With HSE06 on r2SCAN geometries, we obtain for an O atom (bonded to 3 In; 3.29 Å from the defect) at an O vacancy (charge 0; the missing O was bonded to 3 In; nearest metals In at 1.6 Å, In at 1.9 Å, In at 2.3 Å, In at 3.3 Å and In at 3.5 Å) in amorphous InGaO_x (In/Ga = 2/1) (remark: such values missed their lab check; a learned potential made the glass; the sign means little, as η is near 1) a ¹⁷O quadrupole coupling constant (C_Q) of 3.75 MHz.
Calculations on an O atom (bonded to 2 Ga and 2 Zn; 3.50 Å from the defect) at an O vacancy holding two H (charge +2; as one H on metal and a hydroxyl; the missing O was bonded to 2 Ga and 1 Zn; nearest metals Ga at 1.7 Å, Ga at 1.9 Å, Zn at 2.3 Å, Zn at 2.7 Å and Ga at 3.4 Å) in amorphous GaZnO_x (Ga/Zn = 1/1) with HSE06 on r2SCAN geometries (remark: such values missed their lab check; a learned potential made the glass) yield a ¹⁷O quadrupole coupling constant (C_Q) of -3.04 MHz.
With r2SCAN with semicore states, we obtain for an O atom (bonded to 1 Ga and 3 Zn at 1.86 to 2.08 Å) in a-InGaZnO (In:Ga:Zn = 2:1:3) (quenched sample no. 5, free of defects) (remark: such values missed their lab check; a learned potential made the glass) a ¹⁷O quadrupole coupling constant (C_Q) of -2.43 MHz.
With LAK on r2SCAN geometries, we obtain for an O atom (bonded to 2 In and 2 Ga at 1.88 to 2.39 Å) in a-InGaZnO (In:Ga:Zn = 3:2:1) (quenched sample no. 4, free of defects) (remark: such values missed their lab check; a learned potential made the glass) a ¹⁷O quadrupole coupling constant (C_Q) of -2.25 MHz.
With DFT (r2SCAN), we obtain for an O atom (bonded to 1 In and 3 Zn; 2.90 Å from the defect) at an O vacancy with one H 3.4 Å away (charge -1; as H on metal; the missing O was bonded to 4 Zn; the metals nearest to the vacant site are In at 1.8 Å, Zn at 1.9 Å, Zn at 1.9 Å, Zn at 2.7 Å and Zn at 3.1 Å) in amorphous In-Zn oxide (In:Zn = 1:3) (remark: such values missed their lab check; a learned potential made the glass; it may ionize in a larger cell; metals trap two of the electrons, and in HSE06 such forms are almost never as stable as charge +1) a ¹⁷O quadrupole coupling constant (C_Q) of -2.19 MHz and a quadrupolar asymmetry parameter ηQ of 0.44.
With DFT (r2SCAN), we obtain for an O atom (bonded to 4 In; 2.98 Å from the defect) at interstitial H (charge -1; as H on metal; nearest metals In at 1.9 Å, In at 2.0 Å, Zn at 2.9 Å, In at 3.1 Å and In at 3.1 Å) in amorphous InZnO_x (In/Zn = 2/1) (remark: such values missed their lab check; a learned potential made the glass; usually not the lowest form at this charge; the sign means little, as η is near 1) a ¹⁷O quadrupole coupling constant (C_Q) of 1.77 MHz and a quadrupolar asymmetry parameter ηQ of 0.94.
Calculations on an O atom (bonded to 1 Ga and 2 Zn; 2.64 Å from the defect) at an O vacancy holding one H (charge +1; as H on metal; the missing O was bonded to 1 Ga and 2 Zn; nearest metals Ga at 1.7 Å, Zn at 2.0 Å, Zn at 2.1 Å, Ga at 3.0 Å and Zn at 3.4 Å) in amorphous GaZnO_x (Ga/Zn = 1/2) with DFT (r2SCAN) (remark: such values missed their lab check; a learned potential made the glass; the sign means little, as η is near 1) yield a ¹⁷O quadrupole coupling constant (C_Q) of 3.74 MHz and a quadrupolar asymmetry parameter ηQ of 0.99.
Calculations on an O atom (bonded to 2 Ga and 1 Zn; 2.93 Å from the defect) at interstitial H (charge -1; as H on metal; nearest metals Zn at 1.7 Å, Ga at 1.7 Å, Zn at 2.5 Å, Ga at 2.9 Å and Ga at 3.1 Å) in amorphous GaZnO_x (Ga/Zn = 5/1) with DFT (r2SCAN) (remark: such values missed their lab check; a learned potential made the glass; usually not the lowest form at this charge) yield a ¹⁷O quadrupole coupling constant (C_Q) of 5.25 MHz and a quadrupolar asymmetry parameter ηQ of 0.49.
Calculations on an O atom (bonded to 2 Ga and 1 Zn at 1.83 to 1.97 Å) in a-InGaZnO (In:Ga:Zn = 1:4:1) (quenched sample no. 5, free of defects) with LAK on r2SCAN geometries (remark: such values missed their lab check; a learned potential made the glass) yield a ¹⁷O quadrupole coupling constant (C_Q) of 4.54 MHz.
Calculations on an O atom (bonded to 3 In and 1 Ga; 2.61 Å from the defect) at interstitial H (charge +1; as a hydroxyl; nearest metals Zn at 2.4 Å, Zn at 2.5 Å, In at 2.6 Å, Ga at 2.6 Å and Ga at 2.8 Å) in a-InGaZnO (In:Ga:Zn = 4:1:1) with HSE06 on r2SCAN geometries (remark: such values missed their lab check; a learned potential made the glass) yield a ¹⁷O quadrupole coupling constant (C_Q) of -3.34 MHz.
With r2SCAN with semicore states, we obtain for an O atom (bonded to 2 In and 1 Ga at 1.82 to 2.14 Å) in a-InGaZnO (In:Ga:Zn = 10:1:1) (quenched sample no. 7, free of defects) (remark: such values missed their lab check; a learned potential made the glass) a ¹⁷O quadrupole coupling constant (C_Q) of -5.12 MHz.
With r2SCAN with semicore states, we obtain for an O atom (bonded to 1 In, 1 Ga and 1 Zn at 1.82 to 2.14 Å) in a-InGaZnO (In:Ga:Zn = 1:2:1) (quenched sample no. 5, free of defects) (remark: such values missed their lab check; a learned potential made the glass) a ¹⁷O quadrupole coupling constant (C_Q) of 4.75 MHz.
Calculations on an O atom (bonded to 3 In and 1 Zn at 1.99 to 2.28 Å) in amorphous In-Zn oxide (In:Zn = 1:1) (defect-free, quenched sample 5) with LAK on r2SCAN geometries (remark: such values missed their lab check; a learned potential made the glass) yield a ¹⁷O quadrupole coupling constant (C_Q) of -1.85 MHz.
Calculations on an O atom (bonded to 2 In and 2 Zn at 1.98 to 2.33 Å) in a-InGaZnO (In:Ga:Zn = 5:1:6) (quenched sample no. 5, free of defects) with LAK on r2SCAN geometries (remark: such values missed their lab check; a learned potential made the glass) yield a ¹⁷O quadrupole coupling constant (C_Q) of 1.78 MHz.
With DFT (r2SCAN), we obtain for an O atom (bonded to 1 In and 2 Ga; 2.96 Å from the defect) at interstitial H (charge -1; as a hydroxyl; nearest metals Ga at 2.3 Å, Ga at 2.8 Å, Ga at 2.8 Å, Ga at 2.8 Å and Ga at 3.2 Å) in amorphous In-Ga oxide (In:Ga = 1:5) (remark: such values missed their lab check; a learned potential made the glass; the structure isn't a minimum in HSE06; metals trap two of the electrons, and in HSE06 such forms are almost never as stable as charge +1) a ¹⁷O quadrupole coupling constant (C_Q) of 5.29 MHz and a quadrupolar asymmetry parameter ηQ of 0.59.
Calculations on an O atom (bonded to 2 In and 1 Zn; to 2 In and 2 Zn without the defect; 3.07 Å from the defect) at an O vacancy (charge 0; the missing O was bonded to 2 In and 2 Zn; nearest metals In at 1.5 Å, Zn at 1.9 Å, Zn at 2.4 Å, In at 2.5 Å and Zn at 2.9 Å) in amorphous InZnO_x (In/Zn = 1/2) with HSE06 on r2SCAN geometries (remark: such values missed their lab check; a learned potential made the glass; includes a lasting rearrangement of the glass) yield a ¹⁷O quadrupole coupling constant (C_Q) of 3.96 MHz.